We ran HSE06-D3(BJ)//r2SCAN+rVV10 with a CCSD(T) cluster correction on the reaction NH2(g) + H* → NH3(g) (abstraction by a radical) at a surface C atom on H-terminated 4H-SiC(000-1) (0.98 nm² cell) (remark: r2SCAN+rVV10 missed its lab check on barriers) and found that its activation barrier (from the adsorbed state) is 0.30 eV, its transition-state energy (relative to the separated reactants) is 0.18 eV, its reverse barrier (from the adsorbed products) is 0.71 eV and its overall barrier (largest rise from any state to a later one, desorption included) is 0.30 eV.